Computed values

At the r²SCAN+D3(BJ) level, BiSbI₆ (R3̄) (remark: doubtful: it includes the strain energy of another functional's geometry) shows a mixing energy relative to BiI₃ and SbI₃ in the R3̄ structure of 0.568 meV atom⁻¹.